* LiYCu2As2 [P-3m1]: r²SCAN+U modulus of rigidity 51 GPa, Young's modulus 127 GPa
* Cu2MoTe5 [P-1]: r²SCAN+rVV10 cell volume per atom 26 A^3/atom
* Zn2ZrGeN4 [Pmn21]: DFT (r2SCAN) cell volume per atom 12 A^3/atom
* NiSi9 [P-3m1]: DFT (r2SCAN) crystallographic density D_x 2.86 g cm⁻³, energy above the convex hull of competing phases 8 meV per atom, cohesive energy per atom 4.76 eV per atom, DOS(E_F) 0.08 per eV per atom